Calculated properties

r²SCAN+rVV10 gives NaTiW3Si8N16 (space group P-6m2, No. 187) a bulk modulus of 113 GPa.
r²SCAN predicts that the (010) surface of AlIrTa2O8 (space group Cmm2) has a surface formation energy of 1.2 J/m2.